Simulation summary

formula, case, functional, remark, ¹⁷O NMR quadrupolar coupling parameter C_Q [MHz]
amorphous In-Ga-Zn oxide (In:Ga:Zn = 2:1:2), "O atom (bonded to 1 Ga and 3 Zn at 1.86 to 2.02 Å), defect-free, quenched sample 6", r2SCAN with semicore states, such values missed their lab check; a learned potential made the glass, 1.34